ScAlN2 (11-20) surface (space group R3m), 9.8-Å-thick slab by r2SCAN → electron affinity 1.95 eV
Cr5P4I4 (space group P3m1) by LDA → DOS within ~0.4 eV of E_F 0.333 states/eV per atom, spin polarization P close to the Fermi level 41.40 %, maximum atom-resolved spin moment 3.049 μ_B
CoNiAl2 (space group P21) by MEAM (force field) → K_0 142 GPa
MnPSe3 (space group R-3), two-dimensional crystal, 1L nanosheet by LDA (remark: not the ground state; doubtful: it includes the strain energy of another functional's geometry) → E_f -0.05 eV atom⁻¹
Nb2Mn (space group P-3m1) by LDA → DOS within ~0.2 eV of E_F 0.782 states/eV per atom, avg. Fermi velocity v_F 4.727 10⁵ m/s
Mo2SeTe3 (space group P3m1), Sb-for-Te substitution (Sb_Te) (site 3 of 3), 1 in every 12 substituted by rev-vdW-DF2 → lattice constant a 3.467 Å, c lattice constant 13.72 Å, average distance from the dopant site to its 3 nearest neighbors 2.781 Å, relative change in volume per atom -1.012 %
Ag11CuSn4 (space group Fmm2) by r2SCAN → DOS within ~0.4 eV of E_F 0.266 states/eV per atom
ZrPtSi (space group F-43m) by HSE06@PBE → calculated minimum vertical band gap 2.425 eV
HfTi4VN6 (space group P3m1), O substituting for N (site 2 of 6), 4.17% O by r2SCAN → lattice constant a 3.028 Å, c lattice constant 14.75 Å, relative change in volume per atom 0.319 %
Al5GaN6, (10-10)-oriented slab, ~9 Å slab cut parallel to {11-20} of the hexagonal parent structure, with Sc occupying the outermost Al sites by optB88-vdW → valence band maximum below the vacuum level 4.05 eV
NbS2, neutral S vacancy in a sheet, 36-atom cell by PW91 → work function Φ 5.89 eV
CrB-type SrSi (0 0 1) surface (space group Cmcm), 12.2-Å-thick slab by SevenNet-l3i5 (machine-learned potential) → surface energy σ 0.59 J m⁻²
WSiC2 (space group P63mc), neutral Cu interstitial, 32-atom cell by PBEsol → largest atomic shift in the host crystal 0.759 Å
SnPtSe4 (space group P2/m) by rev-vdW-DF2 → DOS within ~0.4 eV of E_F 0.167 states/eV per atom
CaMg5W2O12 (space group P-1) by PBEsol (remark: doubtful) → average electron effective mass 1.69 m₀
Ni2Ge (1 0 0) surface (space group Pnma), 5.2-Å-thick slab by MACE-MPA-0 (machine-learned potential) → surface energy σ 1.28 J m⁻²
TaAl12 (space group Im-3) by PET-OMat-S (machine-learned potential) → v_L (polycrystal) 5.910 km s⁻¹, aggregate shear-wave velocity V_S 3.071 km s⁻¹, Debye characteristic temperature from elastic data 395.4 K
Sc2GaAlS6 (space group R3), neutral Ga-on-Sc antisite (Ga_Sc) (site 1 of 2), 30-atom simulation cell, with respect to the elemental phases by r2SCAN (remark: doubtful: it includes the strain energy of another functional's geometry) → formation enthalpy 3.75 eV
WSTe (space group P63mc), two-dimensional crystal, 2-layer by r2SCAN+rVV10 (remark: doubtful) → electron affinity 3.06 eV
Co3Ni2Si10 (space group C2/m), neutral vacant Si site (Va_Si) (site 2 of 5), 45 atoms per supercell by r2SCAN → average outward breathing displacement of the defect's nearest neighbours -0.016 Å, largest atomic shift in the host crystal 0.112 Å
FeSi-type MnSi (0 0 1) surface, 6.8-Å-thick slab by PBE → DOS within ~0.2 eV of E_F 0.604 states/eV per atom, spin polarization P close to the Fermi level -30.22 %, maximum atom-resolved spin moment 2.685 μ_B
HfZrSe2Te2 (space group P3m1) by optB88-vdW (remark: doubtful: it includes the strain energy of another functional's geometry) → E_f -1.21 eV atom⁻¹
MoReS2Se2 (space group Cm), two-dimensional crystal, 1L nanosheet by r2SCAN → calculated band-gap energy 0.00 eV
Si-II (0 0 1) surface, 4.0-Å-thick slab by r2SCAN (remark: doubtful: it includes the strain energy of another functional's geometry) → surface energy σ 0.83 J m⁻² [experiment: Si (Fd-3m): surface energy 1.24 J/m² (single crystal, solid-vapour)]